Calculated properties

Crystal & Symmetry & Theory & Result \\
\hline
B$_4$SnTi$_3$ & R$\bar{3}$m & r²SCAN & calculated E$_{gap}$ 0.0 eV \\
FeNaO$_3$ & Fd$\bar{3}$m & r2SCAN+U & maximum local magnetic moment 2.78 μB; J$_s$ 0.62 T; E(lowest non-FM order) − E(FM) 7.6 meV per magnetic atom \\
Mg$_2$SnTe$_4$ & I$\bar{4}$ & GGA-PBE & V/N 36 Å³/atom \\
NaLi3Cu2N2 & Pmm2 & HSE06 & V/N 13 Å³/atom \\